DFT results

Compound, Space group, Case, Functional, RPA energy of the decomposition reaction yielding solid selenium [eV per Se atom]
rhombohedral AlGeSe, R-3m, reaction: release_Se, the RPA on a reaction (on r2SCAN's orbitals), 1.96
orthorhombic ordered Mg0.5Hg0.5Se, Pmn2_1, -, the RPA on a reaction (on r2SCAN's orbitals), 0.40